Calculated properties

When double perovskite Cs2NaScBr6 in Fm-3m is calculated with sX-LDA, the computed band gap is 4.35 eV. When V4GeSiN2 in P-6m2 is calculated with N12, the volume is 11.0 Å³ per atom. We ran DFT (LDA) on GaIBr in C2/m and found that its volume is 33.5 Å³ per atom. When MgYPt4 in F-43m is calculated with DFT-HSE06, the density of states within about 0.2 eV of the Fermi level is 0.348 states/eV per atom, the shear modulus (Hill average) is 62.49 GPa, the Young's modulus (Hill average) is 167.6 GPa, the elastic constant C11 is 239.0 GPa, the elastic constant C12 is 144.2 GPa and the elastic constant C44 is 75.17 GPa.